{"formula": "Re2S2TeSe", "sg": "P-4m2, tetragonal", "case": "2/2 superlattice", "xc": "r²SCAN", "enthalpy of formation [eV atom⁻¹]": -0.50}
{"formula": "Co8Fe2WNb", "sg": "P-4m2, tetragonal", "case": "2/2 superlattice", "xc": "GGA-PBEsol", "enthalpy of formation [eV atom⁻¹]": -0.03}
{"formula": "Ga2Mg2S5", "case": "2D sheet, parallel-stacked bilayer with S directly above non-interfacial S", "xc": "MS0", "CBM depth below vacuum [eV]": 3.77}
{"formula": "Fe3Si (triiron silicide)", "sg": "Pm-3n, cubic", "xc": "GGA-PBEsol", "total magnetic moment per atom [Bohr magnetons per atom]": 1.49, "experimental value": "Fe3Si (D0_3, Fm-3m): saturation moment per atom 1.27 μB (6.5 K, bulk, prepared at 800 C)"}
{"formula": "BiCs2SbS4", "sg": "P3m1, trigonal", "case": "3/3 superlattice", "xc": "r²SCAN", "mean atomic volume [Å³ per atom]": 30.1}
{"formula": "WNi3", "sg": "P4/mmm", "xc": "RPA@r2SCAN", "remark": "doubtful: it includes the strain energy of another functional's geometry", "enthalpy of formation [eV atom⁻¹]": 0.10}
{"formula": "Ti2PSe2", "case": "sheet", "xc": "TM", "WF [eV]": 5.32}
{"formula": "AlZrHf", "sg": "C2/m, monoclinic", "case": "2/2 superlattice", "xc": "r²SCAN", "density [g/cm³]": 8.095, "mean NN distance [angstrom]": 2.965, "a-axis length [angstrom]": 15.31, "unit-cell edge length b [angstrom]": 3.208, "c-axis lattice parameter [angstrom]": 9.913, "angle β between the conventional lattice vectors a and c [°]": 90.02}
{"formula": "t-zirconium(IV) oxide", "xc": "HSE06", "calculated bandgap [eV]": 5.74, "experimental value": "band gap 5.8 eV (tetragonal)"}
{"formula": "Mo2SiP", "sg": "Pmc21, orthorhombic", "case": "1/1 superlattice", "xc": "HSE06", "remark": "doubtful: the average over energy may be far from the value at the Fermi level itself, and can even change the other way", "DOS near EF (about ±0.4 eV) [states/eV per atom]": 0.403}
{"formula": "NaTaO3 (sodium metatantalate)", "sg": "R3c, rhombohedral", "xc": "GGA-PBEsol", "remark": "doubtful", "electron effective mass m* [m0]": 0.51}
{"formula": "GaAlIn2Se6", "sg": "R3m, rhombohedral", "case": "1/1 superlattice", "xc": "SevenNet-l3i5+D3(BJ) (machine-learned potential)", "K0 [GPa]": 34}
{"formula": "Ag2Ca", "sg": "P6/mmm, hexagonal", "xc": "r²SCAN", "density [g/cm³]": 6.023, "mean NN distance [angstrom]": 2.906, "a-axis length [angstrom]": 4.709, "c-axis lattice parameter [angstrom]": 3.673, "avg. distance from Ca to its 12 NNs [angstrom]": 3.281}
{"formula": "zinc blende SiSn", "xc": "vdW-DF-C09", "G_Hill [GPa]": 34.89, "Young's modulus E in the Hill approximation [GPa]": 86.44, "single-crystal elastic constant C44 [GPa]": 44.20, "vt (polycrystal) [km s⁻¹]": 2.813, "θD^el [K]": 307.1}
{"formula": "Ge2SeTe", "case": "2D sheet", "xc": "HSEsol", "calculated Eg^dir [eV]": 1.627}
{"formula": "Zr2CuAsP", "sg": "P3m1", "case": "4 + 4 superlattice", "xc": "SCAN+rVV10", "calculated bandgap [eV]": 0.00}
{"formula": "Co8RhPt", "sg": "P4/m, tetragonal", "case": "1/1 superlattice", "xc": "MACE-MPA-0 (machine-learned potential)", "G_Hill [GPa]": 106.8, "Young's modulus E in the Hill approximation [GPa]": 273.9, "VRH Poisson's ratio": 0.282, "longitudinal sound speed in the polycrystalline material [km s⁻¹]": 5.729, "vt (polycrystal) [km s⁻¹]": 3.155, "θD^el [K]": 458.4}
{"formula": "Mg2Ag3Hg", "sg": "P-3m1", "xc": "HSE06", "calculated bandgap [eV]": 0.00}
{"formula": "Nb2MgC", "sg": "R-3m, rhombohedral", "xc": "PET-MAD-S 1.6 (machine-learned potential)", "enthalpy of formation [eV atom⁻¹]": -0.38}
{"formula": "InAgPt2", "sg": "P4/mmm, tetragonal", "xc": "RPA@r2SCAN", "enthalpy of formation [eV atom⁻¹]": -0.30}
{"formula": "Hf2CTe", "sg": "R3m, rhombohedral", "xc": "GGA-PBEsol", "enthalpy of formation [eV atom⁻¹]": -0.91}
{"formula": "TaMoCr2C2", "sg": "Pm", "xc": "GGA-PBEsol", "enthalpy of formation [eV atom⁻¹]": -0.25}
{"formula": "FeMnMo2V4", "sg": "Pmm2, orthorhombic", "xc": "GGA-PBEsol", "mean atomic volume [Å³ per atom]": 12.7}
{"formula": "TlSb2", "sg": "P6/mmm, hexagonal", "xc": "LDA", "mean atomic volume [Å³ per atom]": 27.4}
{"formula": "Co3Fe3Pd2Pt2", "sg": "Pmm2, orthorhombic", "case": "1/1 superlattice", "xc": "r²SCAN", "remark": "doubtful: it includes the strain energy of another functional's geometry", "enthalpy of formation [eV atom⁻¹]": -0.09}
{"formula": "LaRhBC", "sg": "P4/nmm", "xc": "SCAN", "DOS near EF (about ±0.4 eV) [states/eV per atom]": 0.600}
{"formula": "MgCdTe2", "sg": "P4/mmm", "case": "1 + 1 superlattice", "xc": "r²SCAN", "remark": "doubtful: two programs disagree under PBEsol", "extinction coefficient κ (λ = 193 nm)": 2.311}
{"formula": "ScCo2AlGa", "sg": "Cmme", "case": "2 + 2 superlattice", "xc": "PET-OMat-S (machine-learned potential)", "mean atomic volume [Å³ per atom]": 15.3}
{"formula": "NbRuCo", "sg": "P63/mmc", "xc": "r²SCAN", "reflectance R at λ = 589 nm [%]": 61.24, "refractive index at 589 nm": 5.505, "extinction coefficient κ (λ = 589 nm)": 3.807, "refractive index at 193 nm": 1.137, "extinction coefficient κ (λ = 193 nm)": 2.962}
{"formula": "BiSr4SbBr2", "sg": "P2/m, monoclinic", "case": "1/1 superlattice", "xc": "r²SCAN", "electron effective mass m* [m0]": 0.25}
{"formula": "SrSe2Te", "sg": "P-421m, tetragonal", "xc": "HSE06", "mean atomic volume [Å³ per atom]": 27.7}
{"formula": "A15 vanadium-gallium", "sg": "Pm-3n, cubic", "xc": "r²SCAN", "enthalpy of formation [eV atom⁻¹]": -0.22}